Relaxed structures from a DFT study of the step Hf-O-H* + Zr(NMe2)4 → Hf-O-Zr(NMe2)3* + HNMe2 (earlier: HfCl4 binds at O-H and loses Cl as HCl, then H2O replaces the grafted group's Cl with OH, releasing HCl (three times)) on α-cristobalite SiO2(101) with 4.9 single silanols per nm²

They can include metastable forms, forms that only their symmetry keeps from distorting, and reference structures, such as a clean host or a free molecule. Many lattices were held, and may come from another functional. Learned potentials proposed many of the starting structures, and made any amorphous part.

A slab (6 C, 35 H, 1 Hf, 3 N, 67 O, 32 Si and 1 Zr atoms), relaxed in r2SCAN+rVV10 with the first 40 atoms held:
145
Lattice="12.8567 0 0 -2.0524 12.6918 0 0 0 25" pbc="T T F"
H 7.08 2.814 4.75
H 3.353 5.987 4.75
H -0.375 9.16 4.75
H 8.755 12.333 4.75
H 1.73 0.184 5.224
H 10.859 3.357 5.224
H 7.132 6.53 5.224
H 3.405 9.703 5.224
O 5.86 1.102 6.082
Si 6.589 2.542 6.105
O 2.133 4.275 6.082
Si 2.862 5.715 6.105
O 11.262 7.448 6.082
Si -0.866 8.888 6.105
O 7.535 10.621 6.082
Si 8.264 12.061 6.105
O 9.266 0.518 6.524
O 5.539 3.691 6.524
O 1.812 6.864 6.524
O 10.942 10.037 6.524
Si 2.254 0.294 6.593
O 0 2.816 6.648
Si 11.383 3.467 6.593
O 9.129 5.989 6.648
Si 7.656 6.64 6.593
O 5.402 9.162 6.648
Si 3.929 9.813 6.593
O 1.675 12.335 6.648
O 2.383 1.84 7.04
O 11.512 5.013 7.04
O 7.785 8.186 7.04
O 4.058 11.358 7.04
Si 5.232 0.017 7.095
Si 1.505 3.19 7.095
Si 10.634 6.363 7.095
Si 6.907 9.536 7.095
O 7.806 2.577 7.164
O 4.078 5.75 7.164
O 0.351 8.923 7.164
O 9.48 12.096 7.164
Si 9.108 1.72 7.601
O 10.409 2.676 7.617
Si 5.376 4.894 7.606
O 6.683 5.845 7.615
Si 1.647 8.062 7.598
O 2.952 9.018 7.618
Si 10.782 11.238 7.603
O -0.773 12.195 7.616
O 5.239 0.673 8.573
O 1.56 3.836 8.567
O 10.645 6.997 8.582
O 6.927 10.156 8.586
O 8.936 1.136 9.102
O 5.174 4.33 9.105
O 1.411 7.456 9.074
O 10.6 10.67 9.105
Si 4.589 0.402 10.022
O 0.12 2.138 9.952
Si 0.889 3.563 10
O 9.22 5.352 10.043
Si 10.013 6.764 10.047
Si 6.308 9.883 10.049
O 1.811 11.648 9.98
O 5.531 8.471 10.053
O -0.154 4.751 10.324
O 3.557 1.572 10.426
O 9.018 7.98 10.414
O 5.28 11.096 10.394
Si 9.447 1.361 10.623
Si 5.677 4.516 10.636
Si 1.958 7.624 10.587
Si -1.73 10.868 10.626
O 3.424 6.978 10.727
O 7.147 3.872 10.818
O -0.263 10.23 10.831
O 10.915 0.744 10.874
O 9.544 2.922 11.002
O 2.098 9.187 10.969
O -1.602 12.433 11.013
O 5.79 0.439 11.119
Si 12.467 1.115 11.107
O 2.034 3.583 11.14
Si 8.672 4.281 11.134
O 5.791 6.061 11.082
O 11.2 6.753 11.15
Si 1.291 10.581 11.094
Si 4.924 7.436 11.162
O 7.481 9.951 11.158
Si 5.069 12.291 11.445
Si 3.354 2.738 11.547
Si -0.35 5.864 11.485
O 8.399 0.563 11.581
O 4.653 3.698 11.587
O 0.932 6.849 11.576
Si 8.818 9.119 11.557
O 10.092 10.111 11.607
O 1.597 11.213 12.542
O -0.166 1.828 12.561
O 8.773 4.888 12.636
O 5.015 8.158 12.589
H 0.741 1.801 12.902
H -0.439 4.167 12.936
O -0.64 5.112 12.903
O 4.7 11.628 12.926
O 3 2.127 13.002
H 9.649 5.133 12.958
O 8.665 8.49 13.04
H 7.844 8.018 13.218
H 5.095 10.775 13.185
H 4.068 5.428 13.439
H 4.478 7.801 13.433
H 3.694 1.705 13.553
H 2.413 6.03 13.658
H -0.755 7.594 13.82
H -0.168 9.255 13.882
Hf 2.738 11.531 14.103
C 3.366 5.865 14.166
O 4.861 0.776 14.518
C -0.38 8.374 14.495
H 5.893 6.432 14.67
N 3.884 7.12 14.702
O 3.823 10.092 14.791
H 3.212 5.106 14.95
H 5.418 1.374 15.017
H 0.39 5.863 15.136
N 0.801 7.944 15.208
H -1.211 8.616 15.18
C 5.166 6.886 15.364
O 1.46 10.704 15.44
H 0.5 10.706 15.459
Zr 2.667 8.661 15.642
H 5.597 7.832 15.711
C 0.618 6.658 15.858
H 5.072 6.215 16.231
H 1.537 6.357 16.388
H -0.191 6.686 16.605
H 4.89 9.571 17.285
N 3.085 8.543 17.644
C 4.33 9.123 18.113
H 1.353 7.608 18.381
H 4.979 8.369 18.586
C 2.306 8.006 18.737
H 4.15 9.915 18.857
H 2.839 7.195 19.259
H 2.084 8.781 19.487

A slab (6 C, 35 H, 1 Hf, 3 N, 67 O, 32 Si and 1 Zr atoms), relaxed in rev-vdW-DF2 with the first 40 atoms held:
145
Lattice="12.8567 0 0 -2.0524 12.6918 0 0 0 25" pbc="T T F"
H 7.08 2.814 4.75
H 3.353 5.987 4.75
H -0.375 9.16 4.75
H 8.755 12.333 4.75
H 1.73 0.184 5.224
H 10.859 3.357 5.224
H 7.132 6.53 5.224
H 3.405 9.703 5.224
O 5.86 1.102 6.082
Si 6.589 2.542 6.105
O 2.133 4.275 6.082
Si 2.862 5.715 6.105
O 11.262 7.448 6.082
Si -0.866 8.888 6.105
O 7.535 10.621 6.082
Si 8.264 12.061 6.105
O 9.266 0.518 6.524
O 5.539 3.691 6.524
O 1.812 6.864 6.524
O 10.942 10.037 6.524
Si 2.254 0.294 6.593
O 0 2.816 6.648
Si 11.383 3.467 6.593
O 9.129 5.989 6.648
Si 7.656 6.64 6.593
O 5.402 9.162 6.648
Si 3.929 9.813 6.593
O 1.675 12.335 6.648
O 2.383 1.84 7.04
O 11.512 5.013 7.04
O 7.785 8.186 7.04
O 4.058 11.358 7.04
Si 5.232 0.017 7.095
Si 1.505 3.19 7.095
Si 10.634 6.363 7.095
Si 6.907 9.536 7.095
O 7.806 2.577 7.164
O 4.078 5.75 7.164
O 0.351 8.923 7.164
O 9.48 12.096 7.164
Si 9.108 1.713 7.627
O 10.418 2.678 7.647
Si 5.377 4.886 7.623
O 6.691 5.846 7.649
Si 1.652 8.057 7.62
Si 10.779 11.235 7.623
O -0.763 12.192 7.649
O 2.96 9.021 7.651
O 5.255 0.696 8.575
O 1.567 3.846 8.582
O 10.649 7.009 8.593
O 6.914 10.198 8.582
O 8.928 1.119 9.134
O 5.152 4.292 9.123
O 1.448 7.416 9.108
O 10.548 10.66 9.129
Si 4.611 0.438 10.042
O 0.131 2.14 9.992
Si 0.898 3.58 10.03
O 5.499 8.517 10.035
O 1.781 11.691 9.986
O 9.233 5.351 10.088
Si 10.007 6.785 10.069
Si 6.277 9.956 10.057
O -0.159 4.78 10.348
O 3.565 1.629 10.422
O 8.989 7.997 10.427
O 5.24 11.155 10.426
Si 5.7 4.496 10.648
Si 1.986 7.639 10.631
Si 9.447 1.336 10.671
Si -1.747 10.847 10.651
O 7.162 3.81 10.827
O -0.277 10.164 10.789
O 10.928 0.697 10.904
O 3.456 6.989 10.887
O 9.602 2.914 11.036
O 5.884 6.069 11.017
O 2.135 9.223 10.951
Si 1.263 10.595 11.079
O -1.563 12.417 11.053
O 5.785 0.483 11.165
Si 12.48 1.1 11.152
O 2.039 3.638 11.194
Si 8.687 4.256 11.174
O 11.209 6.815 11.181
Si 5.01 7.436 11.161
O 7.472 10.011 11.159
Si -0.352 5.893 11.523
Si 3.362 2.756 11.59
Si 8.777 9.136 11.588
Si 5.049 12.289 11.594
O 8.403 0.58 11.664
O 4.652 3.76 11.665
O 0.959 6.87 11.657
O 10.095 10.093 11.675
O -0.153 1.819 12.621
O 1.496 11.197 12.57
O 8.736 4.852 12.697
O 5.281 8.024 12.655
H 0.773 1.784 12.949
H -0.531 4.163 12.946
O 2.991 2.118 13.045
O -0.661 5.133 12.953
H 9.597 5.171 13.022
O 4.714 11.621 13.03
O 8.543 8.482 13.067
H 4.559 8.564 13.115
H 7.62 8.204 13.225
H 3.608 1.49 13.53
H 2.774 6.328 13.513
H 0.134 9.2 13.582
H -1.069 7.9 13.814
Hf 2.952 11.238 13.876
O 3.337 9.219 13.968
H 4.531 4.85 14.221
C -0.474 8.675 14.336
H 5.009 6.565 14.399
O 4.591 0.448 14.504
N 2.912 6.22 14.531
H 2.258 4.178 14.553
H 0.957 5.412 14.696
C 4.316 5.792 14.757
H -1.195 9.406 14.757
C 1.983 5.157 14.988
H 5.1 1.04 15.078
N 0.366 8.093 15.377
Zr 2.389 8.364 15.481
H 4.46 5.636 15.837
H -0.96 6.501 15.847
O 2.313 10.571 15.792
H 2.047 5.077 16.086
C -0.416 7.335 16.337
H 5.067 8.936 16.37
H 1.775 11.126 16.378
H -1.171 7.973 16.841
H 0.227 6.897 17.122
N 3.418 7.888 17.196
C 4.79 8.37 17.278
H 5.515 7.535 17.38
H 4.934 9.044 18.147
H 2 6.765 18.29
C 3.043 7.116 18.362
H 3.69 6.22 18.489
H 3.131 7.713 19.294

A slab (6 C, 35 H, 1 Hf, 3 N, 67 O, 32 Si and 1 Zr atoms), relaxed in PBEsol with the first 40 atoms held:
145
Lattice="12.8567 0 0 -2.0524 12.6918 0 0 0 25" pbc="T T F"
H 7.08 2.814 4.75
H 3.353 5.987 4.75
H -0.375 9.16 4.75
H 8.755 12.333 4.75
H 1.73 0.184 5.224
H 10.859 3.357 5.224
H 7.132 6.53 5.224
H 3.405 9.703 5.224
O 5.86 1.102 6.082
Si 6.589 2.542 6.105
O 2.133 4.275 6.082
Si 2.862 5.715 6.105
O 11.262 7.448 6.082
Si -0.866 8.888 6.105
O 7.535 10.621 6.082
Si 8.264 12.061 6.105
O 9.266 0.518 6.524
O 5.539 3.691 6.524
O 1.812 6.864 6.524
O 10.942 10.037 6.524
Si 2.254 0.294 6.593
O 0 2.816 6.648
Si 11.383 3.467 6.593
O 9.129 5.989 6.648
Si 7.656 6.64 6.593
O 5.402 9.162 6.648
Si 3.929 9.813 6.593
O 1.675 12.335 6.648
O 2.383 1.84 7.04
O 11.512 5.013 7.04
O 7.785 8.186 7.04
O 4.058 11.358 7.04
Si 5.232 0.017 7.095
Si 1.505 3.19 7.095
Si 10.634 6.363 7.095
Si 6.907 9.536 7.095
O 7.806 2.577 7.164
O 4.078 5.75 7.164
O 0.351 8.923 7.164
O 9.48 12.096 7.164
Si 9.112 1.719 7.622
O 10.416 2.68 7.635
Si 5.38 4.889 7.621
O 6.687 5.85 7.636
Si 1.648 8.061 7.61
O 2.96 9.016 7.64
Si 10.784 11.238 7.618
O -0.764 12.194 7.636
O 5.236 0.669 8.581
O 1.567 3.85 8.572
O 10.68 7.007 8.584
O 6.892 10.118 8.62
O 8.962 1.162 9.145
O 5.193 4.314 9.132
O 1.387 7.455 9.094
O 10.581 10.686 9.131
O 0.147 2.132 9.97
Si 0.902 3.571 10.014
O 9.174 5.364 9.987
Si 10.003 6.764 10.031
Si 4.618 0.42 10.057
Si 6.299 9.934 10.126
O 1.82 11.664 10.061
O 5.438 8.555 10.206
O -0.166 4.753 10.333
O 3.567 1.601 10.433
O 9.009 7.993 10.373
O 5.333 11.192 10.478
Si 1.925 7.629 10.615
Si 9.462 1.407 10.681
Si 5.676 4.518 10.676
Si -1.746 10.879 10.662
O 3.387 6.953 10.769
O -0.278 10.214 10.844
O 7.153 3.89 10.926
O 10.935 0.788 10.965
O 9.589 2.984 11.046
O 2.095 9.19 11.015
O 5.818 0.505 11.144
O 5.807 6.082 11.082
O -1.59 12.44 11.079
Si 12.501 1.144 11.172
O 2.048 3.635 11.161
Si 8.691 4.331 11.154
O 11.158 6.736 11.18
Si 4.884 7.413 11.227
O 7.499 9.943 11.22
Si 1.268 10.586 11.153
Si -0.381 5.85 11.513
Si 3.347 2.741 11.582
O 0.893 6.861 11.627
Si 8.831 9.081 11.578
Si 5.089 12.35 11.598
O 8.416 0.664 11.675
O 4.643 3.729 11.658
O 10.082 10.117 11.655
O -0.068 1.89 12.61
O 8.894 5.039 12.624
O 1.526 11.169 12.643
O 4.964 7.857 12.786
H 0.881 1.872 12.888
H -0.457 4.128 12.941
O -0.691 5.081 12.933
H 9.83 5.076 12.916
O 2.935 2.123 13.026
H 8.497 7.389 12.99
O 8.718 8.339 13.023
O 4.745 11.742 13.058
H 4.372 8.588 13.181
H 3.564 1.505 13.541
H 2.13 6.54 13.775
Hf 3.004 11.375 13.9
H 2.99 4.99 14.037
O 3.45 9.403 14.148
H 4.391 6.935 14.322
O 4.555 0.601 14.416
C 2.644 5.921 14.528
H 0.59 8.721 14.573
H 5.121 1.231 14.887
N 3.771 6.665 15.117
H -0.213 7.264 15.214
H 1.921 5.66 15.317
H 4.837 4.867 15.543
C 0.204 8.254 15.499
H -0.639 8.882 15.857
O 2.698 10.936 15.944
C 4.533 5.812 16.035
Zr 3.108 8.776 15.982
H 5.935 9.791 16.014
H 5.429 6.345 16.388
N 1.246 8.133 16.503
H 2.277 11.567 16.547
H 3.91 5.556 16.911
C 5.91 9.389 17.044
H 6.73 8.642 17.124
N 4.621 8.809 17.351
H 0.361 6.509 17.544
C 0.759 7.534 17.719
H 6.159 10.222 17.737
H -0.068 8.127 18.168
H 1.558 7.454 18.479
C 4.571 8.251 18.678
H 5.322 7.441 18.818
H 3.576 7.814 18.893
H 4.77 9.017 19.458
